Simulation summary

compound, space group, case, theory, remark, mean electron effective mass [electron masses], expt.
B3AsSb2, "I-4m2, #119", -, PBEsol, -, 0.31, -
ordered GaP0.2As0.8, "R3m, #160", -, PBE, -, 0.03, -
orthorhombic perovskite BaTiO3, -, +1.5% [100] uniaxial strain, LDA, -, 0.80, "unstrained BaTiO3 (phase not stated): electron mass = 10 m_e (smallest effective mass, slightly oxygen-deficient)"
Cd3S2Se, "Cm, #8", "-2.25% equibiaxial strain in (100), other strain components zero", TPSS, -, 0.13, -
YScTa2O8, "P2, #3", -0.8% (001) biaxial strain, PBEsol, doubtful, 1.61, -
Zn2Cd2SeTe3, "C2, #5", -, PBEsol, -, 0.07, -
MgO, Fm-3m, +0.8% biaxial strain in the (001) plane, LDA, -, 0.35, -
ordered Cd0.25Zn0.75O, "Cm, #8", -1% [100] uniaxial strain, GLLB-SC, -, 0.20, -
gamma-MgH2, -, -2% (001) biaxial strain, PBE, -, 0.53, -
PbMgSeTe, R3m, -, PW91, -, 0.23, -
InGaSe3, C2/m, -, PBEsol, -, 0.28, -
AlB5N6, Cm, -, rev-vdW-DF2, doubtful, 0.51, -
BiSbS3, C2, +3.6% biaxial strain in the (100) plane, PBE, -, 0.42, -
Li3TaSe2Te2, "Cmm2, #35", -, PBE+SOC, doubtful, 1.53, -
MoSTe, -, "nanosheet, uniaxial Δa/a0 = +1%, with a the shortest lattice vector", PBEsol+D3(BJ), doubtful, 0.63, -
GaAl2Sb3, "Imm2, #44", -, PBE, doubtful, 0.05, -
Ta3SbO10, "Pm, #6", -, PBE, -, 0.98, -
β-Mn2V2O7, "C2/m, #12", -, r2SCAN, -, 1.45, -
KLaTi2O6, Amm2, +1% uniaxial strain along [100], PBEsol, doubtful, 0.61, -
Zn2HfSiO6, "R3, #146", -, PBE, -, 0.36, -
SiO2, "C2/c, #15", "-2.25% [100] uniaxial strain, lateral dimensions fixed", GLLB-SC, -, 0.58, "SiO2 (amorphous): electron mass = 0.5 m_e (film, tunnelling effective mass, thermally grown thin oxide, Fowler-Nordheim tunnelling)"
ordered Mg0.2Zn0.8S, "R3m, #160", +3% (0001) biaxial strain, PBEsol, -, 0.17, -
LaScBr4Cl2, Pm, -, LDA, -, 1.77, -
ordered Hf0.25Ti0.75O2, "Cm, #8", +2% (100) biaxial strain, PBEsol, -, 0.66, -
ScGa2AlO6, "R3, #146", "ordered, space group R3, 54% unlike pairs", r2SCAN, -, 0.39, -
ordered W0.5Mo0.5O3, "P21, #4", "-3% equibiaxial strain in (001), other strain components zero", PBEsol, doubtful, 0.40, -
SnGe2SiO8, Imm2, at 4 GPa, r2SCAN, -, 0.29, -
Hf2SnS3Se3, -, "nanosheet, strained +1.5% along both in-plane axes", r2SCAN, -, 0.41, -
3R-MoS2, -, -, vdW-DF-cx, doubtful: the differences between the cells may be largely numerical noise or rounding, 0.61, "MoS2 (P63/mmc): electron mass = 0.85 m_e (approximate, electron-doped surface layer, density of order 1e13 cm-2, ARPES)"
Ga3AlSbPAs2, "Pm, #6", -0.75% (001) biaxial strain, PBEsol, doubtful, 0.08, -
Cd4Bi6ICl, "C2, #5", -, GLLB-SC, -, 0.26, -
YScIn2N4, "R-3m, #166", -, AM05, doubtful, 0.20, -